Simulation summary

Crystal & Symmetry & Case & Method & Remark & Result \\
\hline
iridium monosilicide & Pnma, #62 & missing Ir atom (v$_{\mathrm{Ir}}$) & r2SCAN meta-GGA & this method missed its lab check on diffusion in compounds; the perfect crystal would probably distort at 0 K; a lower path may exist; the crystal distorts easily, so it may depend on the cell; may not be converged with the cell's size & activation energy for diffusion along a (formation + migration), stoichiometric crystal at 300 °C 4.81 eV; total diffusion barrier along the b axis including defect formation, at stoichiometry and 300 °C 4.72 eV; Q∥c (formation plus migration), stoichiometric crystal at 300 °C 4.89 eV \\
KTaO$_3$ with the perovskite structure & - & (001) film at 0% biaxial strain, space group Pm-3m, pseudocubic axes a ≤ b, single domain at 0 K and fixed strain & DFT-LDA & the same calculation in r2SCAN+rVV10 missed its lab check; the soft mode is very sensitive to the pseudopotentials & mean static dielectric constant ε$_0$ 161; out-of-plane static dielectric constant 157; static relative permittivity along the a axis 163; static permittivity in the b direction 163; static permittivity parallel to the c axis 157 \\
a-Ga-Zn-O (cation ratio Ga:Zn = 1:1) & - & Ga atom (bonded to 4 O; 3.18 Å from the defect) at interstitial H (charge +1; as a hydroxyl; nearest metals Ga at 2.2 Å, Zn at 2.4 Å, Zn at 2.5 Å, Zn at 2.6 Å and Ga at 2.7 Å) & LAK on r2SCAN geometries & such values missed their lab check; a learned potential made the glass & ⁷¹Ga quadrupole coupling C_Q (eQV_zz/h) -15.8 MHz \\
SiH4 adsorbed on Mo(110) precovered with 3.6 Br per nm² & - & 1.12 nm² cell & rev-vdW-DF2 & this method missed its lab check on clean surfaces; an adsorbed state may be short-lived; it may split as it lands & surface binding energy of the adsorbate, E$_b$ (negative if bound) -2.19 eV; ΔE$_{ads}$ relative to the clean surface (positive = weaker adsorption) 0.26 eV \\
tantalum trialuminide & I4/mmm, #139 & D022 structure, in tension along [001], other stresses relaxed & DFT (PBEsol) & the same calculation in r2SCAN missed its lab check; in r2SCAN an instability sets in before the peak & ideal tensile strength (ITS, first local maximum in true stress) 31.6 GPa \\
lanthanum-doped wurtzite Al$_{0.67}$Sc$_{0.33}$N (2.08% of cation sites) & - & fully relaxed, one Al$_{31}$Sc$_{16}$LaN$_{48}$ SQS, uniform switching through the layered hexagonal (P6_3/mmc) structure & HSE06 on r2SCAN+rVV10 geometries & - & calculated energy gap (at the transition state) 2.69 eV \\
the gas-phase ion-pair formation e⁻ + ZrH(NHMe)3 → Zr(NHMe)3⁺ + H⁻ + e⁻ & - & - & PBE0-D3(BJ)//ωB97X-D3(BJ) & not checked against measurements & thermodynamic threshold (T = 0 K) 7.78 eV \\
slab model of the tetragonal HfO$_2$ (100) surface (P42/nmc, free-standing, 8 cation layers) & - & indexed using lattice parameters 3.6, 3.6 and 5.2 Å, applied biaxial strain of +1.5%, nothing adsorbed & HSE06 on r2SCAN+rVV10 geometries & not checked against measurements & energy of the corresponding bulk at the same strain with respect to unstrained monoclinic (P21/c) bulk 165.1 meV per cation \\
wurtzite AlN alloyed with Zn and Ti at 16.7% and 16.7% of the cation sites, respectively & - & (0001) film, -2% epitaxial strain, one Al$_{32}$Zn$_8$Ti$_8$N$_{48}$ SQS supercell & DFT (PBEsol) & not checked against measurements & lattice parameter a 3.105 Å; cell length c 5.113 Å \\
bare (110) face of RuAl & - & Cl atom (bonded to Sn) of intact adsorbed SnCl4, adsorbate coverage of 1.00 per nm² & r2SCAN+rVV10 & partly dissociated, with a bond stretched by over 18%; at best metastable, as a reacted form is lower & chlorine–tin bond length 2.32 Å; z coordinate relative to the highest non-hydrogen atom of the slab without adsorbate 4.8 Å \\
LaCu$_2$Ge$_2$ & I4/mmm, #139 & geometry optimized at the r²SCAN level & DFT (PBEsol) & - & ballistic conductance per unit area across the (001) plane 0.518 ×10¹⁵ S/m²; ballistic conductance per unit area across the (100) plane 0.463 ×10¹⁵ S/m²; ballistic conductance per unit area across the (110) plane 0.445 ×10¹⁵ S/m²; ballistic conductance per unit area across the (101) plane 0.480 ×10¹⁵ S/m²; ballistic conductance per unit area across the (111) plane 0.458 ×10¹⁵ S/m² \\
boron–sulfur neutral-atom pair in isolation & - & lowest state found, E$_{int}$/V$_{nn}$, with V$_{nn}$ the nuclear repulsion energy & scalar-relativistic r2SCAN & not checked against measurements & screening function at r = 0.07 Å 0.630; screening function at r = 0.1 Å 0.534; screening function at r = 0.125 Å 0.470; screening function at r = 0.15 Å 0.418; screening function at r = 0.2 Å 0.340; screening function at r = 0.25 Å 0.280 \\
hydroxylated monoclinic ZrO$_2$(-111) with 4.5 bridging OH/nm² & - & reaction O-Zr(NMe2)3* + H2O → O-Zr(NMe2)2(OH)* + HNMe2 (co-reactant's ligand exchange; following O-H* + Zr(NMe2)4 → O-Zr(NMe2)3* + HNMe2; the grafted Zr is bonded to two O of the surface), slab model with a 1.33 nm² lateral cell & r2SCAN+rVV10 & - & Zr–O distance for the bond formed in the reaction, in the product 1.96 Å \\
lutetium-doped wurtzite AlN (8.33% of cation sites) & - & (0001) epitaxial film, biaxial strain of -2%, alloy modelled by one Al$_{44}$Lu$_4$N$_{48}$ SQS, spatially uniform P reversal passing through hexagonal BN-like layers & r2SCAN meta-GGA & the same calculation in r2SCAN+rVV10 missed its lab check; real films switch at far lower fields & intrinsic coercive field from the maximum slope of the switching path, forward 44.7 MV/cm; theoretical intrinsic coercivity from the steepest slope of the polarization-reversal path, backward 44.7 MV/cm \\
Ir & Fm-3m & off-center N on Ir's site & r2SCAN + defect scattering theory & may not be converged with the cell's size & dρ_0/dc (c → 0) 4.84 μΩ cm per at.% \\
coincidence interface of Al(111) with N-terminated TiN(111) & - & 13:12 coincidence cell, rotation angle 16.1°, TiN strained by -1.7% and -1.7% & DFT (PBEsol) & not checked against measurements; an idealized interface; the clean interface may be only metastable & work of cleaving inside the Al, leaving its interfacial layer attached 2.18 J m-2 \\